Simulation summary

According to r2SCAN+rVV10, an In atom (bonded to 3 C, and to O of the surface) of intact adsorbed InMe3 on AlN(10-10) with one OH adsorbed at each top-layer Al site and one H at each top-layer N site (surface coverage 1.08 nm⁻²) (remark: the surface is metastable, as it has a lower form) has a length of the shortest indium–carbon bond of 2.17 Å, a maximum In–C bond length of 2.21 Å, an adsorbate–substrate bond distance d(In–O) of 2.33 Å and a z − z(top heavy atom of the adsorbate-free surface) of 2.1 Å.